r²SCAN ΔSCF run on gallium nitride, Beᵢ–Zn_Ga center, charge +1, atom: Be with 3 N at 1.65 to 1.75 Å, 1 Zn at 2.23 Å and 4 Ga at 2.27 to 2.61 Å, part of the defect (remark: such values missed their lab check, which had only other elements) finished: core-level Be 1s binding-energy shift (relative to Be on Ga's site at charge -1) = 2.16 eV
RPBE//rev-vdW-DF2 run on reaction MoO2(acac)2(g) + 3 Si2H6(g) → Mo(s) + 2 CH2CCHCCH(g) + 6 SiO(g) + 12 H2(g), acac: acetylacetonate (remark: this method missed its lab check, putting depositions too far uphill) finished: electronic reaction energy = 14.81 eV, reaction free energy with each gas at 1 bar (200 °C) = 2.92 eV, reaction free energy with each gas at 1 bar (300 °C) = 0.76 eV, reaction free energy with each gas at 1 bar (400 °C) = -1.40 eV
LAK on r²SCAN geometries run on amorphous In-Zn oxide (In:Zn = 2:1), In atom (bonded to 5 O; 3.96 Å from the defect) at interstitial H (charge -1; as H on metal; nearest metals Zn at 1.6 Å, Zn at 1.8 Å, Zn at 2.9 Å, In at 2.9 Å and In at 3.1 Å) (remark: such values missed their lab check, which had only other elements; a learned potential made the glass; usually not the lowest form at this charge) finished: quadrupole coupling C_Q of ¹¹⁵In = -67 MHz
HSE06 run on zircon (ZrSiO₄), N_O center, total spin moment of 1 μB in the +4 charge state and 2 μB in the +3 charge state (remark: it has rearranged away from the named sites; the same atoms are lower as another defect; one charge is never the lowest (negative U); such energies were too low in their lab check) finished: vertical emission energy if radiative (electron capture at charge +4) = 3.03 eV, vertical photoionization energy (hole release from charge +4) = 3.43 eV
LAK on r²SCAN geometries run on amorphous Ga-Zn mixed oxide with a molar Ga-to-Zn ratio of 2:1, O atom (bonded to 2 Ga and 1 Zn; 2.65 Å from the defect) at interstitial H (charge -1; as a hydroxyl; nearest metals Zn at 2.2 Å, Zn at 2.5 Å, Ga at 2.5 Å, Ga at 2.7 Å and Ga at 2.7 Å) (remark: such values missed their lab check; a learned potential made the glass; the structure isn't a minimum in HSE06; metals trap two of the electrons; includes a lasting rearrangement of the glass) finished: quadrupole coupling C_Q of ¹⁷O = 4.12 MHz
HSE06 on r²SCAN geometries run on amorphous In-Zn mixed oxide with a molar In-to-Zn ratio of 1:5, O atom (bonded to 2 In and 2 Zn; 2.92 Å from the defect) at an O vacancy holding two H (charge +2; as one H on metal and a hydroxyl; the missing O was bonded to 4 Zn; nearest metals Zn at 1.7 Å, Zn at 2.0 Å, Zn at 2.2 Å, Zn at 2.6 Å and In at 3.1 Å) (remark: such values missed their lab check; a learned potential made the glass; includes a lasting rearrangement of the glass) finished: quadrupole coupling C_Q of ¹⁷O = 2.24 MHz
HISS + transition-state theory with a kT/h prefactor run on regular O atom near the interface of Al2O3 on cation-terminated In0.5Ga0.5As(001), 0.8 Å into the amorphous Al2O3 from interface 2, the lower cation-terminated (001) face of In0.5Ga0.5As against Al2O3, total charge +1, reaction: H in a bond of the channel → H on the interface's O (remark: one path at one site in one model; the bonds that change differ from those named; the products have a lower arrangement; not checked against measurements) finished: log10 of the zero-point-corrected reverse rate per second (at 125 °C) = 1.2, log10 of the zero-point-corrected reverse rate per second (at 400 °C) = 6.2
HSE06 on r²SCAN geometries run on single interstitial Ir atom in a-Sc₂O₃, averaged over the lowest-energy site in each cell (remark: not checked against measurements; a learned potential made the glass) finished: transition level above valence band (+3/+2) = 2.44 eV, transition level above valence band (+2/+1) = 2.57 eV, transition level above valence band (+1/-1) = 3.60 eV
r²SCAN run on A-lanthana, Pt_La center (remark: the spin is unsure) finished: unpaired electrons (charge +6) = 3, unpaired electrons (charge +5) = 2, unpaired electrons (charge +4) = 1, unpaired electrons (charge +2) = 1, unpaired electrons (charge +1) = 0.0, unpaired electrons (charge -1) = 0.0
rev-vdW-DF2 with HSE06 band edges run on MgAl2O4 spinel (space group Fd-3m), Ta on Al's site, with the pure elements as reservoirs (remark: not checked against measurements) finished: formation energy with Fermi level in mid gap = 2.62 eV, most stable charge with Fermi level in mid gap = 2 e
RPBE//rev-vdW-DF2 run on surface step Ru(acac)3* → Ru(acac)2* + acac* on a slab of Ru(0001) carrying 5.7 preadsorbed CO per nm², 1.59 nm² cell, acac: acetylacetonate (remark: the path may rise further; any barrier to entering the layer is left out; only an estimate, as no saddle converged) finished: energy of the transition state relative to the gas-phase reactant = 4.05 eV
ωB97M-V/SMD//B3LYP-D4 run on intermediate in the aqueous cleavage of the Si-H bond of SiH(SiH3)2-H (a cluster model of silicon) by HF, 4 further explicit waters, etchant at 1 mol/L, associative path; at this point: adduct finished: Si-H Wiberg bond order (bond to the leaving group) = 0.92, intrinsic atomic orbital charge on the central Si = 0.39 e, intrinsic atomic orbital charge on the leaving H = -0.15 e, Si-F Wiberg bond order (new bond) = 0.23